DFT results

Crystal  Symmetry  System  Theory  Result
Mg4ZrNb3N8  R-3m  neutral Nb vacancy, 32-atom cell  PBEsol  average DOS within approximately ±0.4 eV of the Fermi level 0.208 states/eV per atom
D019 WIr3  -  substitutional Mg impurity at the Ir site, 1 in 18  PBEsol  average DOS within approximately ±0.4 eV of the Fermi level 0.566 states/eV per atom
MnGaGe  P4/nmm  substitutional Au impurity at the Ga site, 1 in 8  PBEsol  average DOS within approximately ±0.4 eV of the Fermi level 0.538 states/eV per atom; spin polarization P close to the Fermi level -27.44 %; net spin magnetic moment per cell 14.79 Bohr magnetons; highest spin magnetic moment among all atomic sites 1.963 Bohr magnetons
1T-hafnium ditelluride  -  substitutional Ga impurity at the Hf site, 1 in 9  r²SCAN+rVV10  average DOS within approximately ±0.4 eV of the Fermi level 0.239 states/eV per atom
YCuAl  P31m  -  optB88-vdW  average DOS within approximately ±0.4 eV of the Fermi level 0.588 states/eV per atom
Mo2P3  P-6m2  Te substituting for P (6-fold site), 1 in 21  HSE06  average DOS within approximately ±0.4 eV of the Fermi level 0.224 states/eV per atom
La2Co3PtAs4  P-4m2  neutral Co vacancy (4-fold site), 30-atom cell  r2SCAN  average DOS within approximately ±0.4 eV of the Fermi level 0.427 states/eV per atom; spin polarization P close to the Fermi level 0.25 %; net spin magnetic moment per cell 2.699 Bohr magnetons; highest spin magnetic moment among all atomic sites 1.542 Bohr magnetons
Zr3Ti3GaSb2  P-62m  Bi substituting for Sb, 1 in 6  optB88-vdW  average DOS within approximately ±0.4 eV of the Fermi level 0.624 states/eV per atom
Sr2Rh3Zn  R-3m  neutral Rh vacancy, 24-atom cell  SCAN  average DOS within approximately ±0.4 eV of the Fermi level 0.765 states/eV per atom
Sc3P2Bi  P63/mmc  -  PBEsol  average DOS within approximately ±0.4 eV of the Fermi level 0.404 states/eV per atom
Mg10LaPd2  P-1  neutral Mg vacancy (8-fold site), 26-atom cell  mBEEF  average DOS within approximately ±0.4 eV of the Fermi level 0.486 states/eV per atom
RuSn2  I4/mcm  substitutional In impurity at the Ru site, 1 in 8  LAK  average DOS within approximately ±0.4 eV of the Fermi level 0.423 states/eV per atom
Ti5Ru8Al3  P2/m  substitutional Cd impurity at the Al site (site 2 of 2), 1 in 6  HSE06  average DOS within approximately ±0.4 eV of the Fermi level 0.295 states/eV per atom
Y10Ga3Bi3  P-62m  neutral Ar interstitial, 32-atom cell  HSE06  average DOS within approximately ±0.4 eV of the Fermi level 0.510 states/eV per atom
V2MnMo  P4/mmm  -  r2SCAN  average DOS within approximately ±0.4 eV of the Fermi level 0.579 states/eV per atom
Sr2Cu4SnGe3  P-4m2  neutral Sr vacancy, 30-atom cell  r²SCAN+D3(BJ)-ATM  average DOS within approximately ±0.4 eV of the Fermi level 0.423 states/eV per atom
W4MnCr7Ge2Si2  Fmm2  -  r2SCAN  average DOS within approximately ±0.4 eV of the Fermi level 0.574 states/eV per atom; spin polarization P close to the Fermi level -23.97 %; highest spin magnetic moment among all atomic sites 2.687 Bohr magnetons; enthalpy of mixing ΔH_mix from the P4/mmm end members W2Mn4GeSi and W2Cr4GeSi -0.889 meV/atom
VSiC2  P3m1  substitutional Bi impurity at the Si site (site 2 of 3), 1 in 12  r²SCAN+D3(BJ)+SOC  average DOS within approximately ±0.4 eV of the Fermi level 0.360 states/eV per atom
PtNi3  I4/mmm  -  r2SCAN  average DOS within approximately ±0.4 eV of the Fermi level 1.114 states/eV per atom; spin polarization P close to the Fermi level -75.35 %; highest spin magnetic moment among all atomic sites 0.867 Bohr magnetons
BaRh2Zn  R3m  neutral Zn vacancy, 32-atom cell  r2SCAN  average DOS within approximately ±0.4 eV of the Fermi level 0.886 states/eV per atom
Ca4RhPd3  P4/mmm  neutral Pd vacancy (site 3 of 3), 32-atom cell  vdW-DF-cx  average DOS within approximately ±0.4 eV of the Fermi level 0.411 states/eV per atom
BaNb4O6  P4/mmm  substitutional Pb impurity at the Nb site (5-fold site), 12.5% Pb  HSE06  average DOS within approximately ±0.4 eV of the Fermi level 0.136 states/eV per atom
LaPd6Cu6  C2/m  neutral Pd vacancy (site 2 of 3), 26-atom cell  PBEsol  average DOS within approximately ±0.4 eV of the Fermi level 0.331 states/eV per atom
LaScGa2  P4/mmm  -  HSE06  average DOS within approximately ±0.4 eV of the Fermi level 0.452 states/eV per atom